{"formula": "amorphous InGaZnO4 cooled from the melt at 270 K/ps", "case": "In atom (bonded to 6 O; 3.53 Å from the defect) (the lower in coupling of 2 such) at an O vacancy with one H 2.7 Å away (charge -1; as H on metal; the missing O was bonded to 1 In, 1 Ga and 1 Zn; the metals nearest to the vacant site are In at 1.3 Å, Ga at 1.6 Å, Zn at 2.7 Å, In at 3.1 Å and Ga at 3.4 Å)", "xc": "r²SCAN", "remark": "such values missed their lab check, which had only other elements; a learned potential made the glass; metals trap two of the electrons, and in HSE06 such forms are almost never as stable as charge +1", "C_Q(¹¹⁵In) [MHz]": -227, "ηQ": 0.59}
{"formula": "a-In-Si-Zn-O (In:Si:Zn = 3:1:2) containing an H_i defect", "case": "mean over 6 sites with 3 In around the hydroxyl's O, Fermi level at the conduction band minimum, against ½H2", "xc": "HSE06", "remark": "a learned potential made the glass; not checked against measurements", "formation energy in charge state +1 [eV]": -0.54}
{"formula": "C-type Sc2O3", "case": "N interstitial", "xc": "G0W0 from r2SCAN + r2SCAN relaxation energies", "remark": "a lower state may be missing; the host's gap may be too narrow; not converged with the cell's size; not checked against measurements", "trap level Et − Ev (+3/+2) [eV]": 0.83, "trap level Et − Ev (0/-1) [eV]": 3.08}
{"formula": "adsorbate-free θ-phase TaN(0001) with Ta as the top layer", "case": "ordered monolayer of the carboxylic acid C13H26O2 (R-COOH → RCOO* + ½ H2, R = dodecyl), 5.38 molecules per nm², 2 per cell", "xc": "r2SCAN+rVV10 on rev-vdW-DF2 geometries", "remark": "not checked against measurements; the uncoated surface has a lower, rebuilt form; a carboxylate has bent over, and binds through its carbon too", "average reaction energy per adsorbate (uncoated surface and gas as reference, negative = favourable) [eV]": -3.87}
{"formula": "zinc blende SiGe", "case": "Fe substitutional on Si, an ordered alloy, in its lowest form at each charge", "xc": "HSE06", "remark": "not checked against measurements", "ΔE^f (q = -1, EF = Ev, hydrostatic, ΔV/V0 = -1.5%) [meV]": 32, "ΔE^f (q = -1, EF = Ev, hydrostatic, ΔV/V0 = +1.5%) [meV]": -33, "ΔEf at -2% biaxial strain in the (001) plane, lowest-energy defect orientation, q = -1, EF = E_VBM [meV]": -70, "ΔEf at +2% biaxial strain in the (001) plane, lowest-energy defect orientation, q = -1, EF = E_VBM [meV]": -248, "change in defect formation energy at -1% strain under uniaxial stress along [110] for charge state -1, most favorable orientation, Fermi level at the VBM [meV]": -62, "change in defect formation energy at +1% strain under uniaxial stress along [110] for charge state -1, most favorable orientation, Fermi level at the VBM [meV]": -59}
{"formula": "gaseous SeMeCl", "case": "name: chloro(methyl)selenium", "xc": "binary-encounter-Bethe (BEB) theory on G0W0 levels//ωB97X-D3(BJ)", "remark": "not checked against measurements", "incident electron energy at maximum ionization cross section [eV]": 64}
{"formula": "amorphous HfO2 on monolayer WS2", "case": "S atom (bonded to 3 W at 2.36 to 2.37 Å; 3.2 Å from the defect's centre; 1.4 Å into the monolayer WS2 from the other interface) at an S vacancy (charge 0; 1.5 Å into the monolayer WS2 from the interface) in a stack", "xc": "HSE06 ΔSCF on HSE06+D3(BJ) geometries", "remark": "atoms' shifts narrowly missed their lab check; one small model of the interface", "ΔEB(S 2p) relative to the same atom in the defect-free system [eV]": -0.10}
{"formula": "O1 Zn1", "case": "Ni interstitial, charge +2, 2 unpaired electrons, no free-carrier scattering, 1e20 defects/cm³, averaged over directions", "xc": "HSE06 (partly with r2SCAN force constants) + T-matrix and Boltzmann transport", "remark": "the same calculation in r2SCAN missed its lab check on dopants that give free carriers; the defect's scattering is probably a little low; leaves out scattering by the defect's spin or reorientation", "300 K lattice thermal conductivity with phonon MFPs boundary-limited to 20 nm [W/m·K]": 8.15, "300 K lattice thermal conductivity with phonon MFPs boundary-limited to 100 nm [W/m·K]": 14.0, "300 K lattice thermal conductivity with phonon MFPs boundary-limited to 1000 nm [W/m·K]": 22.8}
{"formula": "amorphous In-Zn-O with In:Zn = 5:1", "case": "O atom (neighbours In at 2.08 Å (which has 6 O), In at 2.09 Å (5 O), Zn at 2.15 Å (5 O), Zn at 2.36 Å (5 O)), defect-free, quenched sample 3, 1 eV broadening, energy scale calibrated to ZnO's measured peak", "xc": "r2SCAN with a full core hole", "remark": "such values missed their lab check; a learned potential made the glass", "O K-edge XANES onset energy at σ = 0.25 Mb [eV]": 531.29, "normalized first moment of the O K-edge XAS spectrum over 528–548 eV [eV]": 538.28, "E_peak (O K-edge XAS, peak 1 of 4) [eV]": 532.9, "energy of the 2nd of 4 peaks in the O K-edge XANES [eV]": 534.5, "energy position of peak 3 of 4 in the O K-edge absorption spectrum [eV]": 536.9, "energy position of peak 4 of 4 in the O K-edge X-ray absorption near-edge structure [eV]": 546.2}
{"formula": "OH/H-terminated Ge(100)-(2×1), one OH and one H per dimer with the OH all on one side of the row, with 2.3 OH per nm² replaced by Cl", "case": "1.28 nm² cell", "xc": "RPBE//r2SCAN+rVV10", "remark": "r2SCAN+rVV10 missed its lab check on level shifts", "ΔV_vac relative to the unmodified surface, referenced to the bulk-like potential in the slab interior [eV]": 0.68}
{"formula": "Zn2SnO4 (P4122) doped with 1.5×10^21 cm^-3 Ga on Zn sites (6.25% substitution)", "case": "periodic array of neutral dopants, site beside 6 O, at the undoped r2SCAN lattice, site symmetry 2, no spin-orbit coupling", "xc": "r²SCAN", "remark": "not checked against measurements; another form is close in energy, and other methods may prefer it", "rigid-band EF − E_CBM of the pure host at equal electron concentration [eV]": 1.380, "electronic density of states at EF from the undoped band structure, rigidly filled with the same number of conduction electrons [per eV per cm³]": 2.2e+21}
{"formula": "Al1 N1", "case": "defect pair of a B substitutional on Al and a Zr substitutional on Al, charge +1, atom: Zr with 5 N at 2.03 to 2.86 Å, part of the defect", "xc": "PBEsol ΔSCF on r2SCAN geometries", "remark": "such values missed their lab check, which had only other elements", "Zr 3d core-level binding energy shift relative to substitutional Zr on the Al site in charge state +1 [eV]": -0.02}
{"formula": "cubic C", "sg": "Fd-3m, No. 227", "case": "Mn at a substitutional site, charge 0, spin 1/2, about D2d symmetry, nucleus: C with 4 C at 1.51 to 1.55 Å, 2.56 Å from the atom with the most spin, mean of 8 alike", "xc": "PBEsol on HSE06 geometries", "A_iso(¹³C) [MHz]": 4.74, "dipolar part of the ¹³C hyperfine interaction, (A∥ − A_iso)/2 [MHz]": 1.39, "site spin magnetisation (Voronoi-cell integration) [electrons]": 0.004}
{"formula": "RuCp2 adsorbed on α-cristobalite SiO2(101) with 4.9 Cl per nm²", "case": "coverage 0.61 per nm², intact", "xc": "r2SCAN+rVV10", "Bader net charge on the adsorbed molecule or its fragments [e]": 0.01, "adsorption-induced vacuum level shift [eV]": -0.07}
{"formula": "amorphous indium gallium zinc oxide with an atomic ratio of In:Ga:Zn = 1:2:1", "case": "In atom (bonded to 7 O; to 6 O without the defect; 3.96 Å from the defect) at an O vacancy holding two H (charge 0; as two H on metals; the missing O was bonded to 2 Ga and 1 Zn; nearest metals Ga at 1.7 Å, Zn at 2.6 Å, Ga at 2.6 Å, Ga at 3.1 Å and Ga at 3.1 Å)", "xc": "HSE06 on r2SCAN geometries", "remark": "such values missed their lab check, which had only other elements; a learned potential made the glass; includes a lasting rearrangement of the glass", "C_Q(¹¹⁵In) [MHz]": -166}
{"formula": "non-crystalline Y2O3", "case": "reaction Y-O + H2 → Y-H + H-O of one molecule with one Y-O bond, at one 2.28 Å bond picked for a low product, with the attacked Y bonded to 6 O, and the leaving O to 4 Y at angles of 89°, 100° and 134° to the bond", "xc": "r2SCAN+rVV10", "remark": "this method missed its lab check on reaction energies; a learned potential made the glass; other bonds change too; the search is unsure in glasses with a metal; the attacked bond doesn't fully break", "reaction energy ΔE referenced to the isolated molecule and the bare glass, negative if favorable [eV]": -0.11}
{"formula": "OH-terminated α-Al2O3(0001) with a bridging-OH coverage of 15.3 per nm²", "case": "reaction O-H* + TiCl4 → O-TiCl3* + HCl (first ligand exchange), 1.37 nm² cell", "xc": "HSE06-D3(BJ)//r2SCAN+rVV10", "remark": "r2SCAN+rVV10 missed its lab check on barriers; the path ends above the lowest product, and the step's own rise may be far lower", "overall energy barrier including desorption (largest rise from any state to a later one) [eV]": 1.21}
{"formula": "SiH3CH3* → SiH2CH3* + H* on Ru/Si-terminated CsCl-type RuSi(110) with 7.2 Cl/nm² preadsorbed", "case": "0.97 nm² cell", "xc": "r2SCAN+rVV10//rev-vdW-DF2", "remark": "the same calculation in rev-vdW-DF2 missed its lab check on clean surfaces' barriers; the layer rearranges into a higher form than its reference, and a lower one may exist; the surface itself rearranges", "reaction barrier measured from the adsorbed reactant [eV]": 0.65}
{"formula": "MoF4 adsorbed on the Si-terminated Mo3Si(110) surface precovered with 17.7 Si atoms/nm²", "case": "1.35 nm² cell", "xc": "RPBE//rev-vdW-DF2", "remark": "the same calculation in rev-vdW-DF2 missed its lab check on clean surfaces; the surface itself rearranges; the search may have missed a lower arrangement of the layer", "adsorption energy ΔE_ads (exothermic negative) [eV]": -0.85}
{"formula": "reaction of [Hf(OH)4(H2O)2] with C6H13NO4 in water to give [Hf(C6H10NO4)(OH)(H2O)2] and 3 H2O", "case": "ligand, in any protonation state: bicinate", "xc": "ωB97M-V/C-PCM//B3LYP-D4 with no outer waters", "remark": "not checked against measurements, and ωB97M-V/SMD's mean absolute error on binding constants is 9.3 log units", "log_10 K (25 °C)": 11.2}
{"formula": "β-Ga2O3", "sg": "C2/m", "case": "Be on Ga's site next to Li on Ga's site, charge -2, spin 1/2, on the Ga site with 4 O at a mean 1.84 Å and the Ga site with 6 O at a mean 2.00 Å, about C1 symmetry, nucleus: Ga with 4 O at 1.82 to 1.88 Å, 1.88 Å from the atom with the most spin", "xc": "r2SCAN on HSE06 geometries", "remark": "the isotropic part lacks core polarization; in a test radical the isotropic part was over 25% off the all-electron value", "isotropic hyperfine parameter a(⁶⁹Ga) [MHz]": -98.1, "dipolar hyperfine coupling T(⁶⁹Ga) (A∥ = A_iso + 2T) [MHz]": 1.75}
{"formula": "lone Zr adatom on the bare (001) facet of tetragonal W2N (isotypic with β-Mo2N)", "xc": "transition-state theory on RPBE with rev-vdW-DF2's prefactor", "remark": "the same calculation in r2SCAN+rVV10 missed its lab check on barriers; the surface is metastable, as it has a lower form", "rate constant k_hop(25 °C) per path, easiest direction [s⁻¹]": 0.00020, "rate constant k_hop(100 °C) per path, easiest direction [s⁻¹]": 0.33, "rate constant k_hop(250 °C) per path, easiest direction [s⁻¹]": 1600, "rate constant k_hop(400 °C) per path, easiest direction [s⁻¹]": 170000}
{"formula": "perovskite-phase KTaO3", "case": "(110) film at +2% biaxial strain, space group Cmm2, pseudocubic axes a ≤ b", "xc": "LDA", "remark": "the same calculation in r2SCAN+rVV10 missed its lab check; the cell is polar, so this may be a frozen ferroelectric's response; r2SCAN+rVV10 missed a lab check of how strain shifts anatase's soft mode; the soft mode is very sensitive to the pseudopotentials", "ω_soft (E ∥ a) [cm⁻¹]": 110, "polar soft-mode frequency ωSM along b [cm⁻¹]": 110, "ω_soft (E ∥ c) [cm⁻¹]": 187, "Δε_soft/ε_ion along a": 0.52, "Δε_soft/ε_ion along b": 0.52, "fractional soft-mode contribution to ε_ion along c": 0.88}
{"formula": "an O vacancy in amorphous Ga-Zn oxide (Ga:Zn = 1:5)", "xc": "HISS", "remark": "a learned potential made the glass; not checked against measurements", "σ(Em) for long-range migration from the deepest site, over samples, q = +2 [eV]": 0.07}